Computed values

Calculations on the reaction Hf(OiPr)4 → C12H27HfO4* + H* (by C-H scission; Hf(OiPr)4 = tetraisopropoxohafnium) on bare W(110) (1.48 nm² cell, gas at 10 Pa) with transition-state theory on rev-vdW-DF2//r²SCAN+rVV10 (remark: this method missed its lab check on sticking probabilities; with estimated vibrations) yield a log10 of the net rate per site in s⁻¹, ignoring competing reactions (150 °C) of 4.1, a log10 of the net rate per site in s⁻¹, ignoring competing reactions (250 °C) of 4.1, a log10 of the net rate per site in s⁻¹, ignoring competing reactions (350 °C) of 4.0 and a log10 of the net rate per site in s⁻¹, ignoring competing reactions (450 °C) of 4.0. Calculations on the gas-phase reaction MoO2Br2 + Si(NH2)(OSiH3)3 → MoO(NHSi(OSiH3)3)(OH)Br2 (second reactant: a molecular model of an amino group on oxide; surface modeled: silicon oxynitride) with ωB97X-D3(BJ) (remark: the new group bends back onto the metal, which a surface may not allow) yield a Hirshfeld charge on the Mo in the product of 0.85 e. Calculations on CNH<sub>2</sub>* → CNH* + H* on Mo(110) with optB88-vdW//rev-vdW-DF2 (remark: the same calculation in rev-vdW-DF2 missed its lab check) yield an activation barrier from the adsorbed reactant of 1.17 eV. Calculations on P on O's site in InGaZnO4 (P2/m) (Ga and Zn ordered in rows, charge 0, spin 1/2, on the O site with 2 Ga and 2 Zn at a mean 2.03 Å, about Cs symmetry, nucleus: Ga with 3 O at 1.84 to 1.90 Å and 1 P at 2.21 Å, 2.21 Å from the atom with the most spin, mean of 2 alike) with HSE06 hybrid DFT (remark: this charge is never the stable one; the isotropic part lacks core polarization) yield an isotropic ⁶⁹Ga hyperfine coupling a of -70.3 MHz and an axial ⁶⁹Ga hyperfine coupling b (A∥ = a + 2b) of -1.86 MHz. Calculations on one added water molecule (whole or as two hydroxyls) in amorphous In-Zn oxide (In:Zn = 2:1) (at a site beside a void where it rests at charge 0 as two hydroxyls, with O bonded to In at 2.19 Å, In at 2.22 Å, In at 2.29 Å, and O bonded to In at 2.14 Å, In at 2.22 Å, In at 2.50 Å) with HISS (remark: a learned potential made the glass; not checked against measurements, and a related check on crystals missed; one site in one model) yield an energy as two hydroxyls less that as the whole molecule of -0.37 eV. Calculations on the ionizing electron–Mo(C<sub>6</sub>H<sub>6</sub>)(CO)<sub>2</sub> collision producing Mo(C<sub>6</sub>H<sub>6</sub>)(CO) + CO⁺ + 2e in the gas phase with B2GP-PLYP-D3(BJ)//ωB97X-D3(BJ) (remark: not checked against measurements) yield a thermochemical threshold energy at 0 K of 16.21 eV. Calculations on thermal ALD of Al3Sc on Al/Sc-terminated Al3Sc(111) from ScCp2Cl, then Al(C2H5)3 (doses: 10 Pa for 2 s then 100 Pa for 10 s, with 5 s purges) with a mean-field microkinetic model on optB88-vdW//rev-vdW-DF2 (worse than guessing on published processes) (remark: this model missed its lab check; the model has no sink for the precursor's carbon, so any that stays limits growth; no growth of Al3Sc, with solid C favoured; that may be false, as this functional puts deposition too far uphill) yield a net Al growth per cycle (200 °C) of 0.00 atoms/nm², a net Sc growth per cycle (200 °C) of 0.00 atoms/nm², a net Al growth per cycle (300 °C) of 0.00 atoms/nm² and a net Sc growth per cycle (300 °C) of 0.00 atoms/nm². With r²SCAN + defect scattering theory, we obtain for substitutional cadmium in cubic Rh (Fm-3m) a residual resistivity in the dilute limit of 2.96 μΩ cm per at.%. Calculations on the reaction benzaldehyde → benzaldehyde* (bound by its C and its O) on amorphous Al<sub>2</sub>O<sub>3</sub> film surface with an areal OH density of 7.2/nm² (simulation cell cross-section 1.11 nm²) with r²SCAN+rVV10 (remark: this method missed its lab check on barriers; one patch of a glass that a learned potential made; the slab has a lower form) yield an activation barrier (from the adsorbed state) of 0.91 eV and a transition-state energy (relative to the separated reactants) of -0.30 eV. With r2SCAN meta-GGA, we obtain for O at the Σ5 (310)[001] symmetric tilt grain boundary in fcc Al (one solute atom per 1.01 nm²) (remark: this method missed its lab check) a segregation energy from an interstitial site in bulk Al (negative if bound) (most stable site) of -0.20 eV. Calculations on a shorted capacitor of tetragonal (P4mm) PbTiO3 (001) between Rh-ended RhAl(001) electrodes (17 cation planes thick, ending in PbO, CsCl-type RhAl strained to fit the film, abrupt single-domain model) with PBEsol with a finer k-mesh on r²SCAN+rVV10 geometries (remark: the same calculation in r2SCAN+rVV10 missed its lab check; the electrode is strained by up to 7.8%; includes any change in the interface's bonding) yield a change in the electron barrier on polarization switching (pointing away from the electrode minus toward it) of 0.26 eV. With PBE0-D3(BJ)/SMD//B3LYP-D4, we obtain for the aqueous-phase reaction of In(OH)<sub>2</sub>(OGa(OH)<sub>2</sub>(H<sub>2</sub>O))(H<sub>2</sub>O) with HF to give Ga(OH)<sub>3</sub>(H<sub>2</sub>O) and InF(OH)<sub>2</sub>(H<sub>2</sub>O) (in pure water, 1 M undissociated molecules, continuum solvation only) (remark: checked against only a few measurements; the continuum hydrates HF too weakly) a Gibbs energy of reaction at 25 °C of -3.5 kJ/mol. With HSE06 on r²SCAN geometries, we obtain for N-doped Si<sub>3</sub>Ge (P-4m2, 6.25% of Ge sites substituted, 7.5×10²⁰ cm⁻³) (ordered alloy, periodic array of neutral dopants, at the undoped r2SCAN lattice, site symmetry m, no spin-orbit coupling) (remark: not checked against measurements; another form is close in energy, and other methods may prefer it) a share of the conduction band edge on N of 2.7 % and a spin splitting of the conduction band edge (minority minus majority) of -0.194 eV. With r²SCAN+rVV10, we obtain for the band of the rock of CH3 bonded to N (mixed with the bend of OH bonded to Si; umbrella of CH3 bonded to Si; the higher in wavenumber of 2 such; 2 modes per cell) at the reacting site after the step O-H* + SiMe3(NMe2) → O-SiMe2(NMe2)* + CH4 on amorphous SiO<sub>2</sub> surface model (OH coverage = 4.1 nm⁻²) (supercell cross-section 1.5 nm²) (remark: one small patch, and a learned potential made the glass; noisy force constants; the product may have lower forms) a share of the named motion in the band of 39 %. Calculations on electron-impact ion-pair formation from gas-phase MoO<sub>2</sub>ClBr giving MoO<sub>2</sub>Br⁺ and Cl⁻ with ωB97M-V//ωB97X-D3(BJ) (remark: not checked against measurements) yield a thermochemical threshold energy at 0 K of 9.83 eV. With r²SCAN-D4//ωB97X-D3(BJ), we obtain for H-atom loss on electron ionization of gaseous ScH<sub>2</sub>(OH) (products: ScH(OH)⁺ + H + 2 e⁻) (remark: not checked against measurements) a thermochemical threshold energy at 0 K of 9.21 eV. Calculations on an ordered monolayer of the carboxylic acid C11H5F17O2 (R-COOH → RCOO* + H*, R = 1H,1H,2H,2H-perfluorodecyl, H* on a surface anion) on bare monoclinic HfO2(001) (3.79 molecules per nm², 1 per cell) with BEEF-vdW on rev-vdW-DF2 geometries (remark: this kind of calculation missed its lab check; such changes were mostly too negative; includes a rearrangement of the surface) yield a change in work function on coating (the step in the vacuum level, with no band bending) of 0.06 eV. Calculations on Sb on Sn's site in rutile SnO2 (P42/mnm) (charge +1, no free-carrier scattering, 1e20 defects/cm³, averaged over directions) with PBEsol (partly with r²SCAN force constants) + T-matrix and Boltzmann transport (remark: the same calculation in r2SCAN missed its lab check on dopants that give free carriers; the defect's scattering is probably a little low) yield a lattice thermal conductivity at 300 K (free paths limited by boundaries to 20 nm) of 10.5 W/(m K), a lattice thermal conductivity at 300 K (free paths limited by boundaries to 100 nm) of 19.7 W/(m K) and a lattice thermal conductivity at 300 K (free paths limited by boundaries to 1000 nm) of 30.3 W/(m K). With HSE06 on r²SCAN geometries, we obtain for a Zn atom (bonded to 4 O at 1.85 to 2.27 Å) in amorphous GaZnO_x (Ga/Zn = 1/2) (undefected host, quenched structure no. 1) (remark: such values missed their lab check; a learned potential made the glass) a quadrupole coupling C_Q of ⁶⁷Zn of -36.8 MHz. With RPBE, we obtain for a 5-atom Ni cluster on Cu(111) (unreacted with the surface) (remark: the same calculation in r2SCAN+rVV10 missed its lab check) an energy of the heaped or upright form less the flat-lying form of 0.15 eV. With ωB97M-V without VV10//ωB97X-D3(BJ), we obtain for gaseous MoCl3(OiPr) (name: trichloro(isopropoxo)molybdenum) a dipole moment of 4.37 D. With r²SCAN on HSE06 geometries, we obtain for a tin–hydrogen defect pair (Sn<sub>Si</sub>–H<sub>i</sub>) in Si-I (charge 0, spin 1/2, about C3v symmetry, nucleus: Si with 4 Si at 2.35 to 2.36 Å, 6.02 Å from the atom with the most spin, mean of 3 alike) (remark: this charge is never the stable one; sensitive to the k-mesh; rough, as it's sensitive to the k-mesh; the isotropic part lacks core polarization) an isotropic ²⁹Si hyperfine coupling a of -7.29 MHz and an axial ²⁹Si hyperfine coupling b (A∥ = a + 2b) of -1.59 MHz. With RPBE, we obtain for Ta (Im-3m) (in biaxial tension in (111), equal strains in the plane, free along its normal) a mean in-plane true stress (at 0.8% biaxial strain) of 2.16 GPa, a mean in-plane true stress (at 2% biaxial strain) of 5.11 GPa, a mean in-plane true stress (at 4% biaxial strain) of 8.36 GPa and a mean in-plane true stress (at 6% biaxial strain) of 12.2 GPa. Calculations on gaseous HfCl3(NH2) (name: amidotrichlorohafnium) with binary-encounter-Bethe (BEB) theory on Hartree-Fock orbitals with an ωB97M-V threshold (remark: not checked against measurements; Hartree-Fock's electronic state may differ from DFT's) yield a total electron-impact ionization cross section at 100 eV of 14.5 Å², a total electron-impact ionization cross section at 200 eV of 11.5 Å², a total electron-impact ionization cross section at 500 eV of 6.68 Å² and a total electron-impact ionization cross section at 1000 eV of 4.04 Å². With r2SCAN meta-GGA, we obtain for N occupying the oxygen site in a-In<sub>2</sub>O<sub>3</sub> (O site originally coordinated by three In atoms at 2.02, 2.10 and 2.16 Å) (remark: a learned potential made the glass; not checked against measurements, and a related check on crystals missed; the RPA puts such levels lower in energy; one site in one model; in a larger cell the conduction band may take its electrons) a transition level below conduction band (+1/-1) of 0.09 eV. With r²SCAN on HSE06 geometries, we obtain for F on O's site in α-quartz GeO2 (P3121) (charge 0, spin 1/2, about C1 symmetry, nucleus: O with 2 Ge at 1.73 to 1.78 Å, 1.78 Å from the atom with the most spin) (remark: this charge is never the stable one) a quadrupole coupling eQVzz/h of ¹⁷O of -7.30 MHz and a net spin on the atom (in its Voronoi cell) of 0.085 electrons. With r2SCAN meta-GGA, we obtain for the Σ11 (332)[1-10] symmetric tilt grain boundary in rock-salt ZrN (remark: not checked against measurements; a lower structure may exist) a work of separation to the crystal's plain, relaxed faces of 3.33 J/m². With r²SCAN ΔSCF on HSE06 geometries, we obtain for a Si atom (bonded to 5 O at 1.65 to 1.74 Å; bonded to the added O; 1.9 Å into the amorphous SiO2 from the interface at the C face (000-1) of 4H-SiC) at interstitial O (charge -2; 0.6 Å into the amorphous SiO2 from the interface at the C face (000-1) of 4H-SiC) in a stack of nitrided SiO2 on the polar faces of 4H-SiC (remark: atoms' shifts narrowly missed their lab check; one small model of the interface; a lower structure may be missing; the frozen core made Si's shifts 12% too large in test molecules; includes this model's interface dipole) a core-level Si 2p binding-energy shift (relative to the mean line inside the 4H-SiC without the defect) of 0.48 eV. Calculations on a vacuum-separated ZrO<sub>2</sub> (100) slab containing 6 cation planes and constructed from the non-centrosymmetric orthorhombic structure (space group Pca2_1) (polarization along c, H<sub>2</sub>O adsorbed on both sides, 3 per side per 26 Å² surface cell) with r²SCAN on r²SCAN+rVV10 geometries (remark: not checked against measurements) yield an energy relative to the bulk monoclinic (P21/c) phase and free H2O at 0 K of -85.2 meV per cation and an energy of the crystal that it was cut from relative to the bulk monoclinic (P21/c) phase of 50.0 meV per cation. With HSE06-D3//r²SCAN+rVV10, we obtain for Si(OEt)4 adsorbed on hydroxylated wurtzite ZnO(10-10), with 3.0 terminal OH, 3.0 bridging OH and 3.0 H2O per nm² (adsorbed as the whole molecule, 0.75 per square nanometre) (remark: not checked against measurements) an adsorption energy (negative if bound) of -0.96 eV. Calculations on a pair of neutral Ga and Ta atoms in vacuum (spin treatment: unrestricted, state: lowest found) with scalar-relativistic CCSD(T) (remark: less sure, as one determinant describes the pair poorly; unlike r2SCAN's) yield a net number of unpaired spins (1.8 Å apart) of 0.00. Calculations on gaseous VF4 (name: vanadium tetrafluoride) with ωB97M-V//ωB97X-D3(BJ) (remark: not checked against measurements; a structure keeps a stray imaginary mode) yield an adiabatic ionization energy of 10.72 eV, a vertical electron affinity of 2.29 eV and an adiabatic electron affinity of 3.21 eV.